Computed values

crystal  symmetry  system  method  result
monoclinic ordered Ge0.5Si2.5N4  #6  Al_Si defect (site 1 of 5), 10% Al  GGA-PBEsol  cell parameter a 7.758 Å; b lattice parameter 2.951 Å; cell length c 7.747 Å; mean dopant-site bond length (CN = 4) 1.824 Å; volume change per atom 1.681 %
hexagonal TiCoSi  #189  Ge_Si defect (next to 6 Co and 3 Ti), 11.1% Ge  GGA-PBE  cell parameter a 6.027 Å; cell length c 3.736 Å; mean dopant-site bond length (CN = 9) 2.498 Å; volume change per atom 0.792 %